Computed values

An interstitial P atom in MgZn3Se4 (P-43m) (ordered alloy) was studied in DD-RSH-CAM (remark: the guest may have taken a host atom's site), where its nearest-neighbour P–Se distance, charge state +3 equals 2.26 angstrom.